Simulation summary

Within hybrid DFT (HSE06), monoclinic CsCd₅Cl₁₁ in C2/m, No. 12 is found to have a calculated band gap of 4.45 eV.
Within hybrid DFT (HSE06), tetragonal Na₂VO(P₂O₇) in P4bm, No. 100 is found to have a calculated band gap of 4.37 eV.
C7H5Cl6OSb in P21/m was studied in r2SCAN+rVV10, where its calculated band gap equals 2.14 eV.
cubic Pt₂CuZn in Fm3̄m, No. 225 was studied in DFT (r2SCAN), where its calculated band gap equals 0.00 eV.
Within hybrid DFT (HSE06), rhombohedral Zn₄TlP₃ in R3̄m, No. 166 is found to have a calculated band gap of 0.00 eV.
orthorhombic Sc₂GaS in Cmcm, No. 63 was studied in DFT (r2SCAN), where its calculated band gap equals 0.00 eV.
Within hybrid DFT (HSE06), monoclinic W₁₇O₄₇ in P2/m, No. 10 is found to have a calculated band gap of 0.00 eV.
Within hybrid DFT (HSE06), orthorhombic CaPdGe in Pnma, No. 62 is found to have a calculated band gap of 0.00 eV.
Within r2SCAN+U, triclinic Ca₉Y₃Co₄O₂₄ in P1, No. 1 is found to have a calculated band gap of 0.46 eV.
monoclinic Na₂Pb₃UTe₆ in C2/m, No. 12 was studied in hybrid DFT (HSE06), where its calculated band gap equals 1.35 eV.
tetragonal NaZnAs in P4/nmm, No. 129 was studied in hybrid DFT (HSE06), where its calculated band gap equals 1.22 eV.
C2H12FeN10O6 in P-1 was studied in hybrid DFT (HSE06), where its calculated band gap equals 0.00 eV.
Within hybrid DFT (HSE06), triclinic C₂₄H₃₀Dy₂O₁₈P₆ in P1̄, No. 2 (remark: 4f levels left out) is found to have a calculated band gap of 4.92 eV.
Within hybrid DFT (HSE06), orthorhombic SrCo₂SbN in Cmcm, No. 63 is found to have a calculated band gap of 0.00 eV.
orthorhombic La₃TiO₆ in Cmc2₁, No. 36 was studied in hybrid DFT (HSE06), where its calculated band gap equals 1.76 eV.
Within hybrid DFT (HSE06), NaCaHoBr6 in P-31c (remark: 4f levels left out) is found to have a calculated band gap of 5.37 eV.
Within r2SCAN+U, Sr3Fe2HfO9 in P-3m1 is found to have a calculated band gap of 0.00 eV.
monoclinic C₃H₈ClNO₂ in P2₁/c, No. 14 was studied in r2SCAN+rVV10, where its calculated band gap equals 4.89 eV.
Within hybrid DFT (HSE06), triclinic LaAg₂ZnF₈ in P1̄, No. 2 is found to have a calculated band gap of 0.00 eV.
Within hybrid DFT (HSE06), cubic MnNpF₆ in Fm3̄m, No. 225 is found to have a calculated band gap of 3.64 eV.
monoclinic Sr(N₃)Br in P2₁/m, No. 11 was studied in hybrid DFT (HSE06), where its calculated band gap equals 5.20 eV.
orthorhombic Sr₂ErCu₂GaO₇ in Ima2, No. 46 was studied in hybrid DFT (HSE06) (remark: 4f levels left out), where its calculated band gap equals 2.82 eV.
Cu2CdGeTe2S2 in Fmm2 was studied in hybrid DFT (HSE06), where its calculated band gap equals 0.77 eV.
monoclinic Y₄CoSe₂S in P2/m, No. 10 was studied in hybrid DFT (HSE06), where its calculated band gap equals 0.00 eV.
Within hybrid DFT (HSE06), Li4AlAsO6 in C2 is found to have a calculated band gap of 6.17 eV.
Within DFT (r2SCAN), tetragonal FeAuAl₂ in P4/mmm, No. 123 is found to have a calculated band gap of 0.00 eV.
Within hybrid DFT (HSE06), tetragonal MgPdAu₂ in P4/mmm, No. 123 is found to have a calculated band gap of 0.00 eV.
monoclinic C₄H₁₂GaNO in P2₁/c, No. 14 was studied in hybrid DFT (HSE06), where its calculated band gap equals 6.00 eV.
Sr3ScCrO6 in R-3c was studied in hybrid DFT (HSE06), where its calculated band gap equals 4.65 eV.
Within hybrid DFT (HSE06), CsKSrI4 in I4mm is found to have a calculated band gap of 4.47 eV.
orthorhombic Pb₂MgTeO₈ in Cmmm, No. 65 was studied in hybrid DFT (HSE06), where its calculated band gap equals 1.47 eV.
trigonal NaMnMoF₆ in P3̄1c, No. 163 was studied in hybrid DFT (HSE06), where its calculated band gap equals 4.37 eV.